Simulation summary

We ran r²SCAN+rVV10 on a C atom (bonded to F, and to N and 2 Ti of the surface) of intact adsorbed CF on bare TiN(100) (coverage 0.86 per nm²) (remark: at best metastable, as a reacted form is lower) and found that its bond length C-F is 1.43 Å, its bond length C-N (to the surface) is 1.38 Å, its bond length C-Ti (to the surface) is 2.18 Å and its height above the adsorbate-free surface's top heavy atom is 1.2 Å.